{"formula": "B adatom on Rh(110)", "xc": "DFT (PBEsol)", "distance to the nearest Rh atom (at its lowest site) [Å]": 1.98, "height above the clean surface's outermost atom (at its lowest site) [Å]": 0.37, "Bader charge (at its lowest site) [e]": 0.30, "magnitude of its Hirshfeld spin moment (at its lowest site) [μB]": 0.00}